Simulation summary

* amorphous ZrO2 film on amorphous SiO2, model's only Zr atom bonded to five O in the amorphous ZrO2 in a stack: PBEsol on HSE06 geometries (remark: atoms' shifts narrowly missed their lab check; one small model of the interface) initial-state Zr 3d chemical shift referenced to the mean peak position inside the amorphous ZrO2 layer 0.00 eV